Calculated properties

Compound	Symmetry	System	Theory	Remark	¹⁷O Fermi contact term [MHz]	A_dip(¹⁷O) (A∥ = A_iso + 2A_dip) [MHz]
α-quartz SiO2	P3221	C on O's site next to interstitial H, charge 0, spin 1/2, about C1 symmetry, nucleus: O with 2 Si at 1.61 Å, 3.3 Å from the atom with the most spin	r2SCAN on HSE06 geometries	in a test radical the isotropic part was over 25% off the all-electron value	-5.60	-1.32